Computed values

1. Al(N(CH3)2)2(ads) on Al3Ta(110) (Al termination): r2SCAN+rVV10//rev-vdW-DF2 (remark: the same calculation in rev-vdW-DF2 missed its lab check) ΔE_f [Al(s), CH4(g), NH3(g), H2(g) reference] 1.72 eV
2. interstitial C near the interface of SiO2 on 4H-SiC(1-100), 5.7 Å into the amorphous SiO2 from interface 1, bonded to 1 O + 1 Si at charge +2, bonded to 1 O + 2 Si at charge -2, Fermi level at the VBM of 4H-SiC, against graphite: HISS (remark: one site in one model; not checked against measurements) defect formation energy in charge state +1 3.47 eV
3. an O vacancy holding one H in amorphous Ga-Zn oxide (Ga:Zn = 1:2), mean over sites, Fermi level at the conduction band minimum, against ½O2 and ½H2: DD-PBE0 (remark: a learned potential made the glass; not checked against measurements; some of its traps are shallow in r2SCAN, and may ionise in a larger cell) formation energy in charge state -1 3.86 eV
4. SiH3SiH2 adsorbed on Ni/Si-terminated NiSi(111) precovered with 1.9 acac per nm², 1.54 nm² cell, acac: acetylacetonate: rev-vdW-DF2 (remark: this method missed its lab check on clean surfaces) ΔE_form (ref. SiH4(g) and H2(g)) -0.78 eV
5. PF2(ads) on IrSi(011) (b < a < c setting) with outermost Si layer: RPBE//rev-vdW-DF2 (remark: the same calculation in rev-vdW-DF2 missed its lab check) formation energy w.r.t. HF(g) + PH3(g) + H2(g) -1.48 eV
6. an O vacancy near the interface of amorphous SiO2 on amorphous InGaZnO4, 4.3 Å into the amorphous InGaZnO4 from interface 2, at a site bonded to 4 Zn, Fermi level at the VBM of amorphous InGaZnO4, against O2 molecules: r²SCAN (remark: one site in one model; a nearby site is lower; a lower state of another sort isn't counted; not converged with the cell's size; a lower structure may be missing; not checked against measurements) defect formation energy in charge state +2 0.36 eV
7. interstitial O in amorphous In-Zn oxide (In:Zn = 1:1), at a site where it rests at charge 0 as a peroxide ion, with O bonded to Zn at 1.98 Å, Zn at 2.10 Å, In at 2.62 Å, and O bonded to Zn at 2.03 Å, In at 2.11 Å, Fermi level at the conduction band minimum, against ½O2: HSE06 (relaxed in HSE06) (remark: a learned potential made the glass; not checked against measurements, and a related check on crystals missed; one site in one model) formation energy in charge state -1 0.80 eV, formation energy in charge state -2 -0.10 eV
8. interstitial O in amorphous Ga-Zn oxide (Ga:Zn = 2:1), at a site where it rests at charge 0 as a peroxide ion, with O bonded to Ga at 1.90 Å, Zn at 2.15 Å, Zn at 2.31 Å, and O bonded to Zn at 2.01 Å, Zn at 2.04 Å, Fermi level at the conduction band minimum, against ½O2: HISS (remark: a learned potential made the glass; not checked against measurements, and a related check on crystals missed; a single hole may be bound too weakly; one site in one model) formation energy in charge state -1 -0.88 eV
9. SiF adsorbed on Mo(321): RPBE//rev-vdW-DF2 (remark: the same calculation in rev-vdW-DF2 missed its lab check) formation energy w.r.t. HF(g) + SiH4(g) + H2(g) -2.54 eV
10. cyclo[CH(O)CHCHCHCH] adsorbed on Ru(10-11): rev-vdW-DF2 (remark: this method missed its lab check) formation energy w.r.t. H2O(g) + CH4(g) + H2(g) 3.81 eV
11. Ir(C2H5)(CO)3* on Al/Ir-terminated IrAl(110): RPBE//rev-vdW-DF2 (remark: the same calculation in rev-vdW-DF2 missed its lab check) ΔE_f [Ir(s), CH4(g), H2O(g), H2(g) reference] 6.46 eV
12. Rh(chd) adsorbed on Rh(111), chd: 1,3-cyclohexadiene: RPBE//rev-vdW-DF2 (remark: the same calculation in rev-vdW-DF2 missed its lab check) formation energy with Rh(s), CH4(g) and H2(g) as reference states 7.08 eV
13. interstitial oxygen in amorphous Ga2O3, at a site where it rests at charge 0 as a peroxide ion, with O bonded to Ga at 1.93 Å, Ga at 1.95 Å, and O bonded to Ga at 1.93 Å, Fermi level at the conduction band minimum, against ½O2: HSE06 (relaxed in HSE06) (remark: a learned potential made the glass; not checked against measurements, and a related check on crystals missed; one site in one model) formation energy in charge state 0 1.04 eV, formation energy in charge state -1 -0.01 eV, formation energy in charge state -2 -1.48 eV
14. a vacancy of Ru in amorphous Ru50Ti50, mean over sites: RPBE on r2SCAN geometries (remark: not checked against measurements; a learned potential made the glass; sites were chosen for an easy hop of the host's atom) formation energy referenced to bulk Ru 1.40 eV
15. SiHI2 on Si-terminated TaSi2(10-12): rev-vdW-DF2 (remark: this method missed its lab check; some starts fell apart, so it may be short-lived) formation energy w.r.t. HI(g) + SiH4(g) + H2(g) -2.60 eV
16. Cl interstitial defect in a low-density amorphous InGaZnO4 network (5.24 g cm⁻³), site where it sits as a chloride ion in charge state -1, Cl bonded to two Zn atoms at 2.31 and 2.53 Å, E_F at the CBM, relative to ½Cl2: DD-PBE0 (remark: a learned potential made the glass; not checked against measurements; one site in one model) formation energy in charge state -1 -2.37 eV
17. an O vacancy near the interface of amorphous Al2O3 on amorphous InGaZn4O7, 0.1 Å into the amorphous Al2O3 from interface 1, at a site bonded to 2 Al + 2 Zn, Fermi level at the VBM of amorphous InGaZn4O7, against O2 molecules: HISS (remark: one site in one model; a nearby site is lower; a lower state of another sort isn't counted; not converged with the cell's size; a lower structure may be missing; not checked against measurements) defect formation energy in charge state +2 -1.22 eV
18. SiH adsorbed on Si-terminated t-WSi2(112): optB88-vdW//rev-vdW-DF2 (remark: the same calculation in rev-vdW-DF2 missed its lab check) ΔE_form (ref. SiH4(g) and H2(g)) -0.22 eV
19. CHCC(ads) on the mixed Sc–Si termination of ScSi(010) (unit cell edges c < a < b): RPBE//rev-vdW-DF2 (remark: the same calculation in rev-vdW-DF2 missed its lab check; the program warned about an electronic state) ΔE_form (ref. CH4(g) and H2(g)) 5.08 eV
20. SiHBr adsorbed on Si-terminated ZrSi2(021) (axes c < a < b): optB88-vdW//rev-vdW-DF2 (remark: the same calculation in rev-vdW-DF2 missed its lab check) formation energy w.r.t. SiH4(g) + HBr(g) + H2(g) -1.66 eV
21. Mo(NH3)F bound to the (001) face of β-Mo2N terminated by both molybdenum and nitrogen: optB88-vdW//rev-vdW-DF2 (remark: the same calculation in rev-vdW-DF2 missed its lab check) ΔE_f [Mo(s), HF(g), NH3(g), H2(g) reference] -1.16 eV
22. Cl_O in a-In2O3, oxygen position formerly bound to four indium atoms at 2.09, 2.14, 2.21 and 2.27 Å, Fermi level at the bottom of the conduction band, relative to half a molecule each of Cl2 and O2: HSE06 (remark: a learned potential made the glass; not checked against measurements; one site in one model; includes a lasting rearrangement of the glass) formation energy in charge state -1 3.52 eV
23. CH2CHCHC on Al-terminated Al3Ti(110): optB88-vdW//rev-vdW-DF2 (remark: the same calculation in rev-vdW-DF2 missed its lab check) ΔE_form (ref. CH4(g) and H2(g)) 4.20 eV
24. amorphous indium zinc oxide (1:2 In:Zn) with one O replaced by N, O site originally coordinated by Zn (1.96 Å) and three In (2.22, 2.23, 2.26 Å), E_F at the CBM, referenced to ½N2 and ½O2: HSE06 (remark: a learned potential made the glass; not checked against measurements, and a related check on crystals missed; a single hole may be bound too weakly; one site in one model) formation energy in charge state 0 4.84 eV
25. interstitial O in amorphous In-Zn oxide (In:Zn = 1:5), at a site where it rests at charge 0 as a peroxide ion, with O bonded to Zn at 1.99 Å, In at 2.21 Å, and O bonded to Zn at 2.03 Å, In at 2.20 Å, In at 2.47 Å, Fermi level at the conduction band minimum, against ½O2: HSE06 (relaxed in HSE06) (remark: a learned potential made the glass; not checked against measurements, and a related check on crystals missed; one site in one model) formation energy in charge state 0 0.70 eV, formation energy in charge state -2 -0.77 eV
26. SiH on Si-terminated NbSi2(10-12): optB88-vdW//rev-vdW-DF2 (remark: the same calculation in rev-vdW-DF2 missed its lab check) ΔE_form (ref. SiH4(g) and H2(g)) -0.62 eV
27. an interstitial O2 molecule in amorphous In-Ga-Zn oxide (In:Ga:Zn = 2:3:1), at a site beside a void where it rests at charge 0 as a triplet O2 molecule, with O bonded to In at 2.53 Å, and O bonded to no metal, Fermi level at the conduction band minimum, against O2 gas: HISS (remark: a learned potential made the glass; not checked against measurements, and a related check on crystals missed; without dispersion; one site in one model) formation energy in charge state 0 0.91 eV, formation energy in charge state -1 -0.54 eV, formation energy in charge state -2 -1.43 eV
28. SiH3(ads) on TiSi2(111) (C54 phase, Si termination) with a precoverage of 15.4 Si/nm², cell cross-section 1.36 nm^2: r2SCAN+rVV10//rev-vdW-DF2 (remark: the same calculation in rev-vdW-DF2 missed its lab check on clean surfaces; the surface itself rearranges; the layer rearranges into a lower form than its reference; the layer is metastable) ΔE_form (ref. SiH4(g) and H2(g)) -1.00 eV, adsorption energy relative to that on the clean surface (positive = destabilized) -0.57 eV
29. CCHCHCHCHC on CsCl-type RuSi(110) terminated by both Ru and Si: optB88-vdW//rev-vdW-DF2 (remark: the same calculation in rev-vdW-DF2 missed its lab check) ΔE_form (ref. CH4(g) and H2(g)) 7.54 eV
30. an N vacancy near the interface of SiO2 on Si3N4, 3.1 Å into the amorphous Si3N4 from interface 1, at a site bonded to 3 Si, Fermi level at the VBM of amorphous Si3N4, against N2 molecules: HISS (remark: one site in one model; not converged with the cell's size; not checked against measurements) defect formation energy in charge state -3 15.47 eV, defect formation energy in charge state -4 20.11 eV
31. Ta(CH3O)(NH3) adsorbed on the N-terminated (10-11) surface of ε-TaN: RPBE//rev-vdW-DF2 (remark: the same calculation in rev-vdW-DF2 missed its lab check) E_form (ref. Ta(s), CH4(g), H2O(g), NH3(g), H2(g)) -0.28 eV
32. CF3CCHC(CF3)O adsorbed on the Al-terminated θ-CuAl2(001) surface: rev-vdW-DF2 (remark: this method missed its lab check; the surface itself rearranges; some starts fell apart, so it may be short-lived) reaction energy of formation from gaseous H2O, CH4, HF and H2 7.12 eV